{"compound": "InSbPAs", "space_group": "Pmm2", "method": "PBE", "remark": "doubtful: it relaxed to a cell whose proportions differ from the given one's by over 8%", "bulk modulus K [GPa]": 37}
{"compound": "Ru3Co2NiAl6", "space_group": "Cmmm", "method": "PET-OMat-S (machine-learned potential)", "bulk modulus K [GPa]": 177}
{"compound": "Fe2CoAl", "space_group": "P4/mmm", "method": "PET-OMat-S (machine-learned potential)", "bulk modulus K [GPa]": 155}
{"compound": "Zn7S4Se3", "space_group": "R3m", "method": "MACE-MPA-0 (machine-learned potential)", "bulk modulus K [GPa]": 63}
{"compound": "ordered Hg0.25Cd0.75S0.5Te0.5", "space_group": "P3m1", "method": "Stillinger-Weber (force field)", "bulk modulus K [GPa]": 48}
{"compound": "ordered KCl0.2Br0.8", "space_group": "I4/mmm", "method": "PBEsol+D3", "bulk modulus K [GPa]": 16}
{"compound": "La6ZnInC2", "space_group": "P4/mmm", "method": "SevenNet-0 (machine-learned potential)", "bulk modulus K [GPa]": 51}
{"compound": "Al3PBiSb", "space_group": "P3m1", "method": "PBEsol", "bulk modulus K [GPa]": 56}
{"compound": "In2SnO5", "space_group": "Pnma", "method": "SevenNet-l3i5 (machine-learned potential)", "bulk modulus K [GPa]": 94}
{"compound": "Al7P3As2Sb2", "space_group": "R3m", "method": "SevenNet-0 (machine-learned potential)", "bulk modulus K [GPa]": 66}
{"compound": "GaNO4", "space_group": "I-4", "method": "LDA", "bulk modulus K [GPa]": 61}
{"compound": "Sr2ZrRuO6", "space_group": "C2/m", "method": "MACE-MPA-0 (machine-learned potential)", "bulk modulus K [GPa]": 154}
{"compound": "VMoHf2O8", "space_group": "Cmm2", "method": "MACE-MPA-0 (machine-learned potential)", "bulk modulus K [GPa]": 192}
{"compound": "Al2Zr4CN", "space_group": "P-3m1", "method": "PET-OMat-S (machine-learned potential)", "bulk modulus K [GPa]": 124}
{"compound": "CuPdCo", "space_group": "P-3m1", "method": "EAM (force field)", "bulk modulus K [GPa]": 154}
{"compound": "Fe4MnTa", "space_group": "P-6m2", "method": "MACE-MPA-0 (machine-learned potential)", "bulk modulus K [GPa]": 154}
{"compound": "Ni3Hg2Ga", "space_group": "P4/mmm", "method": "PBE", "bulk modulus K [GPa]": 126}
{"compound": "CaMnSe2", "space_group": "I41/amd", "method": "PBE", "bulk modulus K [GPa]": 56}
{"compound": "Al4In4NP7", "space_group": "Cm", "method": "SevenNet-0 (machine-learned potential)", "bulk modulus K [GPa]": 71}
{"compound": "AgCo2Sn", "space_group": "Pmm2", "method": "MACE-MPA-0 (machine-learned potential)", "bulk modulus K [GPa]": 98}
{"compound": "Bi4AgNd2Li", "space_group": "P-4m2", "method": "PET-OMat-S (machine-learned potential)", "bulk modulus K [GPa]": 49}
{"compound": "TiSc3N4", "space_group": "Pm-3m", "method": "PET-OMAD-S (machine-learned potential)", "bulk modulus K [GPa]": 234}
{"compound": "Pb3SnTi2O9", "space_group": "Pmm2", "method": "PBEsol", "bulk modulus K [GPa]": 110}
{"compound": "MnBaS3", "space_group": "P6_3/mmc", "method": "MACE-MPA-0 (machine-learned potential)", "bulk modulus K [GPa]": 46}
{"compound": "B1 indium monoarsenide", "method": "MACE-MPA-0 (machine-learned potential)", "bulk modulus K [GPa]": 63, "measured": "bulk modulus = 40.6 GPa (6-coordinate, high-pressure phase)"}
{"compound": "InS", "space_group": "P63/mmc", "system": "on the lattice of InSe", "method": "rev-vdW-DF2", "bulk modulus K [GPa]": 9}
{"compound": "ScGa2Al3N6", "space_group": "Cm", "method": "PET-OMat-S (machine-learned potential)", "bulk modulus K [GPa]": 170}
{"compound": "Al2NbRu3", "space_group": "P4/mmm", "method": "MACE-MPA-0 (machine-learned potential)", "bulk modulus K [GPa]": 216}
{"compound": "Cd6SSe2Te3", "space_group": "P3m1", "method": "Stillinger-Weber (force field)", "bulk modulus K [GPa]": 48}
{"compound": "ordered TiS1.25Te0.25Se0.5", "space_group": "Cm", "method": "PET-OMat-S (machine-learned potential)", "bulk modulus K [GPa]": 41}
{"compound": "ordered AlP0.75As0.25", "space_group": "Amm2", "method": "PET-OMAD-S (machine-learned potential)", "bulk modulus K [GPa]": 79}
{"compound": "cubic PbZrO3", "space_group": "Pm-3m", "method": "PBEsol", "bulk modulus K [GPa]": 170, "measured": "PbZrO3 (Pbam): bulk modulus = 102 GPa"}